Calculated properties

Pd3Tl2S2 [R-3m] (r2SCAN structure) was studied in LAK + Boltzmann transport with a constant mean free path (remark: the same calculation in r2SCAN missed its lab check; a component's sign depends on the scattering that is assumed), where its ordinary weak-field Hall coefficient at 295 K (negative if electron-like) (field along a) equals -6.59 ×10⁻¹⁰ m³/C, its ordinary weak-field Hall coefficient at 295 K (negative if electron-like) (field along c) equals -1.58 ×10⁻¹⁰ m³/C and its ordinary weak-field Hall coefficient at 295 K (negative if electron-like) (averaged over directions) equals -4.92 ×10⁻¹⁰ m³/C.
a Si dangling bond (backed by three Si) near the interface of HfO2/nitrided SiO2 on Si(001) (0.5 Å into the Si from interface 4, the lower (001) face of Si against SiO2, Fermi level at the VBM of Si, against H2 molecules) was studied in HISS (remark: one site in one model; not checked against measurements), where its formation energy from the H-passivated site (charge +1) equals 1.03 eV, its formation energy from the H-passivated site (charge 0) equals 1.12 eV and its formation energy from the H-passivated site (charge -1) equals 2.37 eV.
Within ωB97M-V//ωB97X-D3(BJ), gaseous GaH3(OMe2) (name: (dimethyl ether)trihydridogallium) (remark: not checked against measurements; the ion is at best metastable; a dipole-bound anion wouldn't show in this basis) is found to have an adiabatic electron affinity (the anion is in loosely held pieces) of -0.17 eV.
Within r2SCAN-D4//ωB97X-D3(BJ), the gas-phase dissociative ionization e⁻ + BF(NH3) → B(NH3) + F⁺ + 2 e⁻ (remark: not checked against measurements) is found to have a thermochemical threshold energy at 0 K of 24.58 eV.
Within RPBE, Cu substituting for Ni at the Σ3 (111)[1-10] symmetric tilt grain boundary in NiAl with the CsCl structure (area per solute atom of 0.57 nm²) (remark: not checked against measurements) is found to have a segregation energy from a substitutional site in bulk NiAl (negative if bound) (most stable site) of -0.19 eV.
Within PBEsol ΔSCF on r2SCAN geometries, Pb on Si's site in beta-Si3N4 [P63/m] (charge 0, atom: N with 2 Si at 1.69 Å and 1 Pb at 2.04 Å, 2.0 Å from the defect) (remark: such values missed their lab check) is found to have a core-level N 1s binding-energy shift (relative to the same site in the perfect crystal) of -0.43 eV and a core-level N 1s binding-energy shift (relative to the mean over N's sites in the perfect crystal) of -0.34 eV.
an antiparallel bilayer of HfS2 sliding from AbC AcB to AbC BaC stacking (at +2% biaxial strain, sites lettered from the bottom, anions in capitals) was studied in LDA (remark: not checked against measurements), where its lattice constant (fixed at the lone layer's with this strain) equals 3.636 Å, its change in the electrostatic potential step (vacuum above minus below) equals -81.7 mV, its switchable 2D polarization (half the magnitude of the change in the vertical dipole per area) equals 0.362 pC/m, its sliding barrier equals 10.93 meV per unit cell, its sliding barrier per area equals 0.955 meV/Å² and its peak interlayer shear stress equals 231 MPa.
The reaction B-O + HF → B-F + H-O of one molecule with one B-O bond in B-doped silica glass with B/Si = 4/15 (simulated as Si30B8O72) (product structure for a typical bond of length 1.36 Å, where the B under attack has 3 O neighbors and the departing O has 1 B and 1 Si, at 145° to the bond) was studied in r2SCAN+rVV10 (remark: the glass is a bond-switching model; the attacked bond doesn't fully break), where its distance from the attacked B to the leaving O equals 1.69 Å, its distance from the attacked B to the molecule's F equals 1.39 Å, its distance from the molecule's F to the transferred H equals 2.42 Å and its distance from the leaving O to the transferred H equals 0.98 Å.